Calculations on Si$_2$SeS$_3$ (Cm) with r2SCAN+rVV10 yield an electric field gradient V$_{zz}$ at Si of -0.40 ×10²¹ V/m², a Si-site field-gradient asymmetry parameter of 0.66, an electric field gradient V$_{zz}$ at Se of -31.7 ×10²¹ V/m² and a Se-site field-gradient asymmetry parameter of 0.41.